Simulation summary

HSE06 gives a neutral arsenic vacancy defect ($\mathrm{Vac_{As}}$) (site 1 of 7) in Al$_4$As$_7$Ga$_4$Sb (Cm) (32-atom simulation cell) a calculated occupied-unoccupied gap of 0.000 eV.
PBEsol gives CaBiO3 (R3) a calculated largest gap near E$_F$ of 1.802 eV and a calculated occupied-unoccupied gap of 1.802 eV.
PBEsol gives a nickel dopant on a cobalt site ($\mathrm{Ni_{Co}}$) in C15 Co$_2$Yb (substitution level 1/16) (remark: doubtful) an energy of substitution of -0.3 eV.
r²SCAN gives the H$_4$PdRb$_2$ (100) surface (I4/mmm) (12.0 Å slab) a calculated smallest direct gap of 2.991 eV.
AM05 gives BiSbSnZn (Cc) a mean atomic volume of 34 Å3/atom.
HSEsol gives the AsPRh (010) surface (P2$_1$/c) (11.8 Å slab) a calculated smallest direct gap of 0.481 eV.
r2SCAN+rVV10 gives BaP$_{10}$ (Cmc2$_1$) a calculated largest gap near E$_F$ of 1.341 eV and a calculated occupied-unoccupied gap of 1.341 eV.
HSE06 predicts that Cd$_2$Hg$_2$S$_2$Se$_3$Zn (Cm) has a mean atomic volume of 26 Å3/atom.